Computed values

crystal, symmetry, case, functional, result
LiSr2MnH6, "Fm-3m, cubic", -, the Bethe-Salpeter equation (on r²SCAN's bands), binding energy of the lowest singlet exciton by the Bethe-Salpeter equation 1.164 eV; separation of the lowest singlet from the first that isn't dark 871 meV; height of the lowest singlet exciton above the lowest triplet 439.7 meV
(NO2)PF6, "C2/m, monoclinic", -, the Bethe-Salpeter equation (on r²SCAN's bands), binding energy of the lowest singlet exciton by the Bethe-Salpeter equation 3.317 eV; height of the first bright exciton above the lowest singlet 1046 meV; total oscillator strength of the first bright exciton 0.19 per nm³; best-polarised oscillator strength of the first bright exciton 0.6 per nm³; height of the lowest singlet exciton above the lowest triplet 1453.0 meV
ordered K0.5Na0.5Cl, "R-3m, rhombohedral", -, the Bethe-Salpeter equation (on r²SCAN's bands), binding energy of the lowest singlet exciton by the Bethe-Salpeter equation 1.068 eV; height of the first bright exciton above the lowest singlet 0.000 meV; separation of the lowest singlet from the first that isn't dark 0.000 meV; total oscillator strength of the first bright exciton 3.73 per nm³; best-polarised oscillator strength of the first bright exciton 11.2 per nm³; height of the lowest singlet exciton above the lowest triplet 147.3 meV
ordered Ba0.5Ca0.5O, "P4/mmm, tetragonal", -, the Bethe-Salpeter equation (on r²SCAN's bands), binding energy of the lowest singlet exciton by the Bethe-Salpeter equation 0.429 eV; height of the lowest singlet exciton above the lowest triplet 30.7 meV
SnF3, "R-3, rhombohedral", -, the Bethe-Salpeter equation (on r²SCAN's bands), binding energy of the lowest singlet exciton by the Bethe-Salpeter equation 0.966 eV; height of the first bright exciton above the lowest singlet 0.000 meV; total oscillator strength of the first bright exciton 2.64 per nm³; height of the lowest singlet exciton above the lowest triplet 774.7 meV
Na2LiVO4, "Pc, monoclinic", gap: G0W0, the Bethe-Salpeter equation (on r²SCAN's bands), binding energy of the lowest singlet exciton by the Bethe-Salpeter equation 3.077 eV; height of the first bright exciton above the lowest singlet 382 meV; separation of the lowest singlet from the first that isn't dark 382 meV; total oscillator strength of the first bright exciton 0.22 per nm³; best-polarised oscillator strength of the first bright exciton 0.7 per nm³; height of the lowest singlet exciton above the lowest triplet 325.8 meV
NaLiO, "P2_13, cubic", -, the Bethe-Salpeter equation (on r²SCAN's bands), binding energy of the lowest singlet exciton by the Bethe-Salpeter equation 0.826 eV; height of the first bright exciton above the lowest singlet 75 meV; total oscillator strength of the first bright exciton 5.17 per nm³; height of the lowest singlet exciton above the lowest triplet 142.5 meV
K2PtCl6-type thallium zirconium chloride, -, -, the Bethe-Salpeter equation (on r²SCAN's bands), binding energy of the lowest singlet exciton by the Bethe-Salpeter equation 1.223 eV; height of the first bright exciton above the lowest singlet 300 meV; total oscillator strength of the first bright exciton 1.90 per nm³; best-polarised oscillator strength of the first bright exciton 1.9 per nm³; height of the lowest singlet exciton above the lowest triplet 190.0 meV
BaPb2Br2F4, "I4/mmm, tetragonal", -, the Bethe-Salpeter equation (on r²SCAN's bands), binding energy of the lowest singlet exciton by the Bethe-Salpeter equation 0.369 eV; height of the lowest singlet exciton above the lowest triplet 104.7 meV
K2NaBAs2, "Immm, orthorhombic", -, the Bethe-Salpeter equation (on r²SCAN's bands), binding energy of the lowest singlet exciton by the Bethe-Salpeter equation 0.673 eV; height of the first bright exciton above the lowest singlet 439 meV; total oscillator strength of the first bright exciton 0.19 per nm³; height of the lowest singlet exciton above the lowest triplet 101.2 meV
Ba8Ti3SiS16, "Pm, monoclinic", gap: HSE06, the Bethe-Salpeter equation (on r²SCAN's bands), binding energy of the lowest singlet exciton by the Bethe-Salpeter equation 0.559 eV; height of the first bright exciton above the lowest singlet 24 meV; separation of the lowest singlet from the first that isn't dark 0.000 meV; total oscillator strength of the first bright exciton 0.14 per nm³; best-polarised oscillator strength of the first bright exciton 0.4 per nm³; height of the lowest singlet exciton above the lowest triplet 179.3 meV
alarsite (aluminium arsenate), -, gap: G0W0, the Bethe-Salpeter equation (on r²SCAN's bands), binding energy of the lowest singlet exciton by the Bethe-Salpeter equation 1.371 eV; height of the first bright exciton above the lowest singlet 475 meV; separation of the lowest singlet from the first that isn't dark 27 meV; total oscillator strength of the first bright exciton 0.50 per nm³; best-polarised oscillator strength of the first bright exciton 1.5 per nm³; height of the lowest singlet exciton above the lowest triplet 436.3 meV
(NO)(ClF2), "P2_1/m, monoclinic", -, the Bethe-Salpeter equation (on r²SCAN's bands), binding energy of the lowest singlet exciton by the Bethe-Salpeter equation 1.826 eV; height of the first bright exciton above the lowest singlet 185 meV; total oscillator strength of the first bright exciton 2.73 per nm³; best-polarised oscillator strength of the first bright exciton 8.2 per nm³; splitting between the lowest singlet and triplet excitons 262.6 meV
Rb2Ga2As2O7, "P-3m1, trigonal", gap: G0W0, the Bethe-Salpeter equation (on r²SCAN's bands), binding energy of the lowest singlet exciton by the Bethe-Salpeter equation 1.475 eV; height of the first bright exciton above the lowest singlet 0.000 meV; separation of the lowest singlet from the first that isn't dark 0.000 meV; total oscillator strength of the first bright exciton 4.33 per nm³; best-polarised oscillator strength of the first bright exciton 6.5 per nm³; height of the lowest singlet exciton above the lowest triplet 886.0 meV
bismuth(III) arsenate, "I4_1/amd, tetragonal", gap: HSE06, the Bethe-Salpeter equation (on r²SCAN's bands), binding energy of the lowest singlet exciton by the Bethe-Salpeter equation 0.478 eV; height of the first bright exciton above the lowest singlet 0.000 meV; total oscillator strength of the first bright exciton 7.35 per nm³; best-polarised oscillator strength of the first bright exciton 11.0 per nm³; height of the lowest singlet exciton above the lowest triplet 233.2 meV
K2HgO2, "I4/mmm, tetragonal", -, the Bethe-Salpeter equation (on r²SCAN's bands), binding energy of the lowest singlet exciton by the Bethe-Salpeter equation 1.457 eV; height of the lowest singlet exciton above the lowest triplet 416.3 meV
lithium digermanate, "Ccc2, orthorhombic", -, the Bethe-Salpeter equation (on r²SCAN's bands), binding energy of the lowest singlet exciton by the Bethe-Salpeter equation 1.039 eV; height of the first bright exciton above the lowest singlet 0.000 meV; separation of the lowest singlet from the first that isn't dark 0.000 meV; total oscillator strength of the first bright exciton 0.25 per nm³; best-polarised oscillator strength of the first bright exciton 0.7 per nm³; height of the lowest singlet exciton above the lowest triplet 290.4 meV
orthorhombic silicon disulfide, -, -, the Bethe-Salpeter equation (on r²SCAN's bands), binding energy of the lowest singlet exciton by the Bethe-Salpeter equation 0.938 eV; height of the first bright exciton above the lowest singlet 684 meV; height of the lowest singlet exciton above the lowest triplet 224.9 meV
Cs2ZrI3Cl3, "R3m, rhombohedral", -, the Bethe-Salpeter equation (on r²SCAN's bands), binding energy of the lowest singlet exciton by the Bethe-Salpeter equation 1.134 eV; height of the first bright exciton above the lowest singlet 95 meV; height of the lowest singlet exciton above the lowest triplet 120.8 meV
CsRb3NaH5, P4/nmm, -, the Bethe-Salpeter equation (on r²SCAN's bands), binding energy of the lowest singlet exciton by the Bethe-Salpeter equation 0.869 eV; height of the first bright exciton above the lowest singlet 0.000 meV; separation of the lowest singlet from the first that isn't dark 0.000 meV; total oscillator strength of the first bright exciton 3.12 per nm³; best-polarised oscillator strength of the first bright exciton 4.7 per nm³; height of the lowest singlet exciton above the lowest triplet 293.3 meV
TiGe2O6, "R3, rhombohedral", -, the Bethe-Salpeter equation (on r²SCAN's bands), binding energy of the lowest singlet exciton by the Bethe-Salpeter equation 0.974 eV; height of the first bright exciton above the lowest singlet 0.000 meV; total oscillator strength of the first bright exciton 0.17 per nm³; height of the lowest singlet exciton above the lowest triplet 183.3 meV
Na2HfSe3, C2/c, -, the Bethe-Salpeter equation (on r²SCAN's bands), binding energy of the lowest singlet exciton by the Bethe-Salpeter equation 0.303 eV
antiperovskite K3OBr, -, -, the Bethe-Salpeter equation (on r²SCAN's bands), binding energy of the lowest singlet exciton by the Bethe-Salpeter equation 0.634 eV; height of the first bright exciton above the lowest singlet 0.000 meV; total oscillator strength of the first bright exciton 0.43 per nm³; height of the lowest singlet exciton above the lowest triplet 33.8 meV
LiIn3Br6, "P2_1/c, monoclinic", gap: HSE06, the Bethe-Salpeter equation (on r²SCAN's bands), binding energy of the lowest singlet exciton by the Bethe-Salpeter equation 0.397 eV; separation of the lowest singlet from the first that isn't dark 0.000 meV; height of the lowest singlet exciton above the lowest triplet 45.2 meV
sodium antimonite, "P2_1/m, monoclinic", -, the Bethe-Salpeter equation (on r²SCAN's bands), binding energy of the lowest singlet exciton by the Bethe-Salpeter equation 0.241 eV; height of the first bright exciton above the lowest singlet 0.000 meV
TaNbNF7, "P2_1, monoclinic", -, the Bethe-Salpeter equation (on r²SCAN's bands), binding energy of the lowest singlet exciton by the Bethe-Salpeter equation 1.528 eV; height of the first bright exciton above the lowest singlet 0.000 meV; separation of the lowest singlet from the first that isn't dark 0.000 meV; total oscillator strength of the first bright exciton 1.42 per nm³; best-polarised oscillator strength of the first bright exciton 4.3 per nm³; height of the lowest singlet exciton above the lowest triplet 332.0 meV
GaSnO(BO3), "P1, triclinic", -, the Bethe-Salpeter equation (on r²SCAN's bands), binding energy of the lowest singlet exciton by the Bethe-Salpeter equation 0.619 eV; height of the first bright exciton above the lowest singlet 0.000 meV; separation of the lowest singlet from the first that isn't dark 0.000 meV; total oscillator strength of the first bright exciton 1.10 per nm³; best-polarised oscillator strength of the first bright exciton 3.3 per nm³; height of the lowest singlet exciton above the lowest triplet 820.8 meV
delafossite LuAgO2, -, gap: G0W0, the Bethe-Salpeter equation (on r²SCAN's bands), binding energy of the lowest singlet exciton by the Bethe-Salpeter equation 0.317 eV
KNaTiO3, C2/c, gap: G0W0, the Bethe-Salpeter equation (on r²SCAN's bands), binding energy of the lowest singlet exciton by the Bethe-Salpeter equation 1.875 eV; height of the first bright exciton above the lowest singlet 151 meV; separation of the lowest singlet from the first that isn't dark 0.000 meV; total oscillator strength of the first bright exciton 0.55 per nm³; best-polarised oscillator strength of the first bright exciton 1.6 per nm³; height of the lowest singlet exciton above the lowest triplet 100.5 meV
Li2CeIBr5, Cm, -, the Bethe-Salpeter equation (on r²SCAN's bands), binding energy of the lowest singlet exciton by the Bethe-Salpeter equation 1.295 eV; height of the first bright exciton above the lowest singlet 755 meV; total oscillator strength of the first bright exciton 0.14 per nm³; height of the lowest singlet exciton above the lowest triplet 38.3 meV
NaTl2ScF6, "Fm-3m, cubic", -, the Bethe-Salpeter equation (on r²SCAN's bands), binding energy of the lowest singlet exciton by the Bethe-Salpeter equation 0.684 eV; height of the first bright exciton above the lowest singlet 0.000 meV; total oscillator strength of the first bright exciton 11.01 per nm³; best-polarised oscillator strength of the first bright exciton 11.0 per nm³
scheelite-type hafnium germanate, -, gap: G0W0, the Bethe-Salpeter equation (on r²SCAN's bands), binding energy of the lowest singlet exciton by the Bethe-Salpeter equation 0.600 eV; height of the first bright exciton above the lowest singlet 0.000 meV; separation of the lowest singlet from the first that isn't dark 0.000 meV; total oscillator strength of the first bright exciton 1.45 per nm³; best-polarised oscillator strength of the first bright exciton 2.2 per nm³; height of the lowest singlet exciton above the lowest triplet 88.9 meV